1. FeSi-type rhodium monosilicide: RPBE (remark: not checked against measurements) (ħω_p)² 1.93 eV²
2. ScNi in Pm-3m, no. 221: r2SCAN (remark: not checked against measurements) (ħω_p)² 43.4 eV²
3. Li2PdGa in F-43m: r2SCAN (remark: not checked against measurements) (ħω_p)² 57.7 eV²
4. Zr2Al in I4/mcm, no. 140: r2SCAN (remark: not checked against measurements) squared Drude plasma frequency (ħω_p)² along a 11.5 eV², cc component of the squared intraband plasma frequency, (ħω_p,cc)² 19.8 eV²
5. diiridium phosphide (Ir2P) in Fm-3m, no. 225: r²SCAN with spin–orbit coupling (remark: not checked against measurements; the lattice has imaginary phonons at 295 K in one or more functionals) (ħω_p)² 54.6 eV²
6. NaTl-type lithium aluminide: r2SCAN (remark: not checked against measurements) (ħω_p)² 6.48 eV²
7. Ti5Si3 in P63/mcm: RPBE (remark: not checked against measurements) squared Drude plasma frequency (ħω_p)² along a 4.54 eV², cc component of the squared intraband plasma frequency, (ħω_p,cc)² 8.23 eV²
8. beta1-PdZn: r²SCAN with spin–orbit coupling (remark: not checked against measurements) squared Drude plasma frequency (ħω_p)² along a 40.3 eV², cc component of the squared intraband plasma frequency, (ħω_p,cc)² 83.5 eV²
9. gamma-MoNi3, with lattice parameters ordered a < b: r2SCAN (remark: not checked against measurements) squared Drude plasma frequency (ħω_p)² along a 7.74 eV², (ħω_p,b)² 32.6 eV², cc component of the squared intraband plasma frequency, (ħω_p,cc)² 5.84 eV²
10. hexagonal niobium disilicide: r2SCAN (remark: not checked against measurements) squared Drude plasma frequency (ħω_p)² along a 9.82 eV², cc component of the squared intraband plasma frequency, (ħω_p,cc)² 16.4 eV²
11. dihafnium silicide (Hf2Si) in I4/mcm, no. 140: RPBE (remark: not checked against measurements) squared Drude plasma frequency (ħω_p)² along a 7.05 eV², cc component of the squared intraband plasma frequency, (ħω_p,cc)² 22.7 eV²
12. B19 WIr: r2SCAN (remark: not checked against measurements) squared Drude plasma frequency (ħω_p)² along a 45.8 eV², (ħω_p,b)² 49.0 eV², cc component of the squared intraband plasma frequency, (ħω_p,cc)² 39.3 eV²
13. L10 PdCd: r²SCAN with spin–orbit coupling (remark: not checked against measurements) squared Drude plasma frequency (ħω_p)² along a 39.3 eV², cc component of the squared intraband plasma frequency, (ħω_p,cc)² 73.9 eV²
14. L12 Mg3In: r2SCAN (remark: not checked against measurements) (ħω_p)² 61.2 eV²
15. AuAl in P21/m, no. 11: PBEsol (remark: not checked against measurements) xx component of the squared Drude plasma energy, along a 26.7 eV², squared Drude plasma frequency in energy units, yy, along b 36.3 eV², squared Drude plasma frequency in energy units, zz 58.3 eV²
16. molybdenum (Mo): r²SCAN with spin–orbit coupling (remark: not checked against measurements) (ħω_p)² 73.5 eV²
17. B2 RhBe: r²SCAN with spin–orbit coupling (remark: not checked against measurements) (ħω_p)² 76.4 eV²
18. hexagonal tungsten monocarbide: PBEsol (remark: not checked against measurements) squared Drude plasma frequency (ħω_p)² along a 11.3 eV², cc component of the squared intraband plasma frequency, (ħω_p,cc)² 10.5 eV²
19. D022 vanadium trialuminide, D0_22 structure: PBEsol (remark: not checked against measurements) squared Drude plasma frequency (ħω_p)² along a 1.49 eV², cc component of the squared intraband plasma frequency, (ħω_p,cc)² 2.09 eV²
20. niobium tin carbide MAX phase in P63/mmc, no. 194: r²SCAN with spin–orbit coupling (remark: not checked against measurements) squared Drude plasma frequency (ħω_p)² along a 36.2 eV², cc component of the squared intraband plasma frequency, (ħω_p,cc)² 16.7 eV²
21. B19 MoRh: RPBE (remark: not checked against measurements; the lattice has imaginary phonons at 295 K in one or more functionals) squared Drude plasma frequency (ħω_p)² along a 41.6 eV², (ħω_p,b)² 53.1 eV², cc component of the squared intraband plasma frequency, (ħω_p,cc)² 38.2 eV²
22. SrAg5 in P6/mmm, no. 191: RPBE (remark: not checked against measurements) squared Drude plasma frequency (ħω_p)² along a 27.3 eV², cc component of the squared intraband plasma frequency, (ħω_p,cc)² 61.1 eV²
23. Cu3Au-type TiIr3: PBEsol (remark: not checked against measurements) (ħω_p)² 37.4 eV²
24. Pt2CuIn in P4/mmm, no. 123: RPBE (remark: not checked against measurements) squared Drude plasma frequency (ħω_p)² along a 18.1 eV², cc component of the squared intraband plasma frequency, (ħω_p,cc)² 33.0 eV²